Simulation summary

| Compound | Symmetry | Method | Result |
|---|---|---|---|
| chalcopyrite cadmium germanium phosphide | I-42d | DFT-r2SCAN | rms displacement along one axis (P, 0 K) 4.9 pm; rms displacement along one axis (P, 300 K) 9.0 pm; rms displacement along one axis (Ge, 0 K) 4.1 pm; rms displacement along one axis (Ge, 300 K) 8.5 pm; rms displacement along one axis (Cd, 0 K) 4.4 pm; rms displacement along one axis (Cd, 300 K) 11.1 pm |
| CdI2-type zirconium diselenide | - | DFT-r2SCAN | rms displacement along one axis (Se, 0 K) 4.2 pm; rms displacement along one axis (Se, 300 K) 9.7 pm; rms displacement along one axis (Zr, 0 K) 4.2 pm; rms displacement along one axis (Zr, 300 K) 10.5 pm |
| cadmium indium selenide | I-42m | DFT-r2SCAN | rms displacement along one axis (Se, 0 K) 4.6 pm; rms displacement along one axis (Se, 300 K) 11.7 pm; rms displacement along one axis (Cd, 0 K) 4.7 pm; rms displacement along one axis (Cd, 300 K) 13.6 pm; rms displacement along one axis (In, 0 K) 4.2 pm; rms displacement along one axis (In, 300 K) 11.8 pm |
| wurtz-stannite Cu2MgSiS4 | - | DFT-r2SCAN | rms displacement along one axis (Mg, 0 K) 6.1 pm; rms displacement along one axis (Mg, 300 K) 11.1 pm; rms displacement along one axis (Si, 0 K) 4.8 pm; rms displacement along one axis (Si, 300 K) 8.3 pm; rms displacement along one axis (S, 0 K) 5.0 pm; rms displacement along one axis (S, 300 K) 9.2 pm |
| Ga4GeSb2Se | I-42m | DFT-r2SCAN | rms displacement along one axis (Ga, 0 K) 4.5 pm; rms displacement along one axis (Ga, 300 K) 10.5 pm; rms displacement along one axis (Ge, 0 K) 4.3 pm; rms displacement along one axis (Ge, 300 K) 9.9 pm; rms displacement along one axis (Se, 0 K) 4.2 pm; rms displacement along one axis (Se, 300 K) 9.2 pm |
| Mg1 Mo1 N2 | P6_3/mmc | DFT-r2SCAN | rms displacement along one axis (N, 0 K) 4.7 pm; rms displacement along one axis (N, 300 K) 5.5 pm; rms displacement along one axis (Mg, 0 K) 4.6 pm; rms displacement along one axis (Mg, 300 K) 5.9 pm; rms displacement along one axis (Mo, 0 K) 2.6 pm; rms displacement along one axis (Mo, 300 K) 3.8 pm |
| lithium aluminum molybdate | P-1 | DFT-r2SCAN | rms displacement along one axis (Li, 0 K) 9.3 pm; rms displacement along one axis (Li, 300 K) 13.9 pm; rms displacement along one axis (O, 0 K) 6.1 pm; rms displacement along one axis (O, 300 K) 10.9 pm; rms displacement along one axis (Al, 0 K) 4.4 pm; rms displacement along one axis (Al, 300 K) 8.1 pm |
| Br1 Cl1 O2 Sc2 | Pmm2 | DFT-r2SCAN | rms displacement along one axis (Br, 0 K) 5.2 pm; rms displacement along one axis (Br, 300 K) 14.5 pm |